Task: estimate the hybrid DFT (HSE06) result for the point defect V_Al in AgHg2AlS4 [I-42m] (remark: further charges may be stable).
Answer: ε(3+/+) − E_v 0.87 eV, E_c − ε(3+/+) 0.70 eV, ε(+/−) − E_v 1.02 eV, E_c − ε(+/−) 0.54 eV, ε(−/3−) − E_v 1.49 eV and E_c − ε(−/3−) 0.08 eV

Task: estimate the r²SCAN with HSE06 band edges result for the point defect Si_V in HfV2O7 [Pa-3] (remark: further charges may be stable).
Answer: number of unpaired electrons in the 0 charge state 1 and number of unpaired electrons in the -1 charge state 0.00